Simulation summary

1. GeHfO₃ (Amm2, #38): PW91 electron effective mass 0.58 electron masses
2. SnNiCoSi (P4mm, #99), (001) in-plane biaxial strain of -1.5%, no out-of-plane cell relaxation: DFT-LDA (remark: doubtful) density of states within about 0.2 eV of the Fermi level 0.510 states/eV per atom
3. HgCsSb (P6₃/mmc, #194): DFT (PBE) volume 42.4 Å³ per atom
4. LiHgC12 (P6/mmm): r2SCAN meta-GGA (remark: doubtful: it relaxed to a cell whose proportions differ from the given one's by over 8%) volume 12.0 Å³ per atom
5. Au2CuSn3 (P63/mcm), +1% biaxial strain in the (0001) plane: DFT (PBEsol) strain normal to the (0001) plane -0.584 %
6. ordered Ga₁.₅Al₀.₅NP (Cm, #8): DFT (PBEsol) lattice constant a 11.58 Å, lattice constant b 3.507 Å, lattice constant c 6.104 Å, density 4.444 g/cm³, mean distance to the nearest neighbour 2.042 Å, β of the conventional cell 100.4 °
7. AgFeMnGe (F4̄3m, #216): DFT-LDA magnetic moment 1.18 μB per atom
8. V₂ErYO₈ (I4̄, #82), (001) in-plane biaxial strain of +3%, no out-of-plane cell relaxation: DFT (PBEsol) mean distance to the nearest neighbour 1.846 Å, shortest distance from Er to its first shell of neighbours 2.373 Å, longest distance from Er to its first shell of neighbours 2.423 Å
9. CuAu-ordered GaAs₀.₅Sb₀.₅: r2SCAN meta-GGA (remark: without LO-TO splitting) highest zone-center phonon 251 cm⁻¹
10. Sc₄COCl₄, isolated sheet: DFT (PBEsol) lattice constant a 3.350 Å, lattice constant b 5.807 Å, mean distance to the nearest neighbour 2.370 Å, height between the outermost atoms 5.719 Å, shortest distance from Sc to its first shell of neighbours 2.237 Å, longest distance from Sc to its first shell of neighbours 2.566 Å
11. rutile-type ZrO2 (P42/mnm): DFT (PBE) density 5.222 g/cm³, mean distance to the nearest neighbour 2.115 Å, lattice constant a 4.900 Å, lattice constant c 3.264 Å, mean distance from the Zr site to its 6 nearest neighbours 2.117 Å; vs lab value: ZrO2 (monoclinic, P21/c): density 5.7 g/cm³ (given as specific gravity)
12. NiPtCoFe₃ (P4mm, #99): SevenNet-l3i5 (machine-learned potential) elastic constant C11 185.8 GPa, elastic constant C12 209.9 GPa, elastic constant C13 160.3 GPa, elastic constant C33 295.0 GPa, elastic constant C44 92.50 GPa